crystal	space group	theory	permittivity at 633 nm (ε1)	permittivity at 633 nm (ε2)
orthorhombic SrMg10Ag2	Fmmm, #69	r2SCAN	-20	14
orthorhombic Ca2Ag2In	Immm, #71	r2SCAN	-12	9.3
tetragonal ZrPd7Al2	I4/mmm, #139	r2SCAN	4.2	32
tetragonal HfAuZn2	P4/mmm, #123	r2SCAN	-7.9	9.7
tetragonal WRuZn	P4/nmm, #129	r2SCAN	14	27
orthorhombic ZrAgB	Cmcm, #63	r2SCAN	2.9	17
monoclinic La6IrPt2Br3	C2/m, #12	r²SCAN+rVV10	0.55	6.5
Sc2MgAu2Zn2Al	P-4m2	r2SCAN	-5.0	14
tetragonal Nb2Ni2Zn	P4/mbm, #127	r2SCAN	6.7	32
orthorhombic La4AuGeO	Cmcm, #63	r2SCAN	-2.1	13
tetragonal Zr2PtGe2	P4/mbm, #127	r2SCAN	5.8	18
PtCu6Zn	P4/mmm	r2SCAN	-13	12
NiAsS	P213	r2SCAN	5.9	15
tetragonal Rh9Ir2Pd	P4/mmm, #123	r2SCAN	-37	34
Ti2MoIr	Fm-3m	r2SCAN	8.1	40
hexagonal YCo3Cu2	P6/mmm, #191	r2SCAN	-2.0	26
Sc2CoSn6	Cmmm	r2SCAN	0.93	27
orthorhombic Ba2Ni2Ag	Immm, #71	r2SCAN	1.4	16
monoclinic AuInBi	C2/m, #12	r²SCAN+rVV10	-22	24
tetragonal Au2NbAl	P4/mmm, #123	r2SCAN	5.0	18
Pd3Pt3Ag2	C2/m	r2SCAN	-15	18
tetragonal InIrO4	I41md, #109	r2SCAN	6.5	2.9
tetragonal YCu4Ga8	I4/mmm, #139	r2SCAN	-17	38
hexagonal LaMg4Ag	P-62m, #189	r2SCAN	-12	17
rhombohedral Mo3N2	R-3c, #167	r2SCAN	0.09	27
monoclinic Sc3Au4Al2	C2/m, #12	r2SCAN	-2.9	16
tetragonal Mg5Ag4Al	P4/mmm, #123	r2SCAN	-26	19
monoclinic La2ScHfAs4	P2/m, #10	r2SCAN	12	11
hexagonal TiFe6Ge6	P6/mmm, #191	r2SCAN	4.1	26
tetragonal ThPt2Si2	P4/nmm, #129	r2SCAN	6.0	19
hexagonal HfCo5	P6/mmm, #191	r2SCAN	-3.2	25
cubic Pd2PtSn	F-43m, #216	r2SCAN	-7.1	10